First-principles data

| Compound | Symmetry | Case | Functional | ΔE_sub [eV] |
|---|---|---|---|---|
| FeCoNi4S8 | #119 | point defect Bi_S (next to 1 Co and 3 Ni), substituted fraction x = 1/16 | PET-OMat-S (machine-learned potential) | 1.16 |